Q: What does HSE06 give for the K_i–C_O complex in low quartz (SiO2) (charge +1, spin 1, about C1 symmetry, nucleus: O with 2 Si at 1.61 to 1.62 Å, 2.71 Å from the atom with the most spin)?
A: The smallest-magnitude principal value of the ¹⁷O hyperfine tensor is -5.49 MHz, the ¹⁷O HFC principal value Aii (second largest in magnitude) is -6.69 MHz, the ¹⁷O principal hyperfine coupling constant (largest in magnitude) is -15.6 MHz and the A_iso^core(¹⁷O) is 2.75 MHz.

Task: estimate the PBEsol ΔSCF on r2SCAN+rVV10 geometries result for a Cl atom (in Cl3Mo; bonded to Mo, and to Ti of the surface; one of 2 alike) of reacted MoCl5 (split into Cl3Mo (on Si and Ti) and 2 × Cl (on Ti)) on clean (001)-oriented C54 TiSi2 surface (θ = 0.64 nm⁻²) (remark: not checked against measurements; the thin slab distorts; the surface is metastable, as it has a lower form; may be in another magnetic state; other products may be lower).
Answer: Cl 2p3/2 binding energy shift relative to Cl bonded to H in gas-phase HCl (work function of the adsorbate-free surface added) -4.70 eV

Q: What does PBEsol ΔSCF on r2SCAN+rVV10 geometries give for a C atom (bonded to F, and to 3 Ru of the surface) of intact adsorbed CF on Ru(0001)-(1×1)-H with H in all fcc hollows (θ = 0.99 nm⁻²) (remark: not checked against measurements; at best metastable, as a reacted form is lower; a bond of the surface opens)?
A: The work-function-corrected C 1s binding energy shift vs. C with 4 bonded H neighbours in CH4 vapour (Φ of the adsorbate-free surface added) is -0.58 eV.

Q: What does harmonic transition-state theory on RPBE//rev-vdW-DF2 give for SiH3Cl* scission to SiH2Cl* + H* on Si-terminated IrSi (011) (axis convention b < a < c) precovered by 10.2 F nm⁻² (simulation cell of 1.57 nm² in the surface plane) (remark: the surface itself rearranges; the layer rearranges into a lower form than its reference; an adsorbed state may be short-lived; it may split as it lands; the layer has a lower arrangement that the search missed; the saddle has no imaginary mode on a rigid slab; counts from the reactant's rearranged layer; the top may be too high, as its layer is in a higher form than the reactant's; the search may have missed a lower arrangement of the layer; may include a further rebuilding of the surface; DFT didn't follow the whole path; may be too fast, as any rise to the separated fragments isn't counted; the reactant is unbound in this method, so this means little)?
A: The log10 k_fwd (s⁻¹) at 200 °C is 7.4, the log10 k_fwd (s⁻¹) at 300 °C is 8.1 and the log10 k_fwd (s⁻¹) at 400 °C is 8.7.

Q: What does r2SCAN on HSE06 geometries give for C on O's site next to Ti on In's site in bixbyite In2O3 (Ia-3) (charge +2, spin 1/2, on the In site with 6 O at a mean 2.19 Å, about C1 symmetry, nucleus: In with 5 O at 2.16 to 2.20 Å and 1 C at 2.40 Å, 2.4 Å from the atom with the most spin) (remark: the isotropic part lacks core polarization)?
A: The ¹¹⁵In isotropic hyperfine constant is 364 MHz and the anisotropic ¹¹⁵In hyperfine interaction constant b (A∥ = a + 2b) is 24.1 MHz.

Task: estimate the HSE06 result for H adatom on a freestanding BiOCl monolayer (remark: the same atoms are lower as another defect; not checked against measurements).
Answer: formation energy for charge state q = 0, with H2 gas as the source 2.26 eV

Task: estimate the r2SCAN ΔSCF on r2SCAN+rVV10 geometries result for an N atom (bonded to 2 C and Hf, and to Si of the surface; one of 3 alike) of intact adsorbed Hf(NMe2)4 on adsorbate-free 4H-SiC(11-20) surface (θ = 0.93 nm⁻²) (remark: not checked against measurements; partly dissociated, with a bond stretched by over 18%).
Answer: ΔEB(N 1s) vs. N bonded to 2 C and 1 Hf in Hf(NMe2)4(g) 2.09 eV, N 1s BE shift due to initial-state effects, relative to N with bonds to 2 C and Hf in Hf(NMe2)4 vapor 3.53 eV and final-state (FS) term of the N 1s CLS vs. N coordinated by 2 C and Hf in a free TDMAH molecule -1.44 eV

Q: What does TASK on r2SCAN geometries give for In2O3 (Ia-3) with I on 2.08% of the O sites (9.5×10²⁰ cm⁻³) (periodic array of neutral dopants, at the undoped r2SCAN lattice, no spin-orbit coupling) (remark: not checked against measurements)?
A: The EF relative to the CB edge (undoped host, rigid bands, equal number of added electrons) is 1.110 eV and the Fermi-level density of states N(EF) for the same number of electrons in rigid host bands is 1.6e+21 per eV per cm³.

Task: estimate the r2SCAN-D4//rev-vdW-DF2 result for solid Cu(C14H28N3OS)2 (C14H28N3OS has SMILES CC(C)N(C(=O)N=C([S-])N(C(C)C)C(C)C)C(C)C) (P-1 phase, molecular solid, 1 formula unit in each primitive cell) (remark: the same calculation in rev-vdW-DF2 missed its lab check on differences between like compounds).
Answer: Δ_subH at 298 K 183.6 kJ/mol

Q: What does HSE06 give for a Si vacancy near the interface of nitrided SiO2 on the polar faces of 4H-SiC (1.3 Å into the 4H-SiC from interface 2, the C face, (000-1), of 4H-SiC against nitrided SiO2, at a site bonded to 2 C + 2 N) (remark: one site in one model; includes a wider rearrangement of the stack; this method missed its lab check)?
A: The E(0/-1) − EV in terms of the 4H-SiC valence band edge is 2.20 eV, the EC − ε(0/-1) of 4H-SiC is 0.94 eV, the Et − Ev (0/-1), a-SiO2 is 4.48 eV, the CTL (0/-1) depth below the a-SiO2 CBM is 2.99 eV, the E(-1/-2) − EV in terms of the 4H-SiC valence band edge is 3.01 eV and the EC − ε(-1/-2) of 4H-SiC is 0.13 eV.

Q: What does r2SCAN+rVV10 give for a free-standing (111) film of 5 cation layers cut from cubic (Fm-3m) HfO2 (with 2 × (O replaced by NH) on each face per 44 Å² cell) (remark: not checked against measurements; the film left that phase as it relaxed, and what it became depends on the search; sensitive to the arrangement of H; the k-mesh can miss a band edge)?
A: The IP (average of both sides) is 5.58 eV, the χ (mean of both faces) is 1.54 eV and the calculated band gap (counting any surface states) is 4.0 eV.

Q: What does r2SCAN give for Sb migration by the vacancy mechanism in Al3Sc (Pm-3m) (on Al's site, paired with a vacancy of Al) (remark: not checked against measurements)?
A: The solute–vacancy binding energy (positive = attractive) is 0.51 eV.